First-principles data

hybrid DFT (HSE06) predicts that Ni2O(PO4) (Pnma) has a calculated band gap of 0.26 eV.

r2SCAN+rVV10 gives Rb2TaNiSe4 (No. 70) a calculated band gap of 0.67 eV.